Ti2CuAl3 (Cmmm) by r²SCAN → ρ(300 K) 18.0 μΩ cm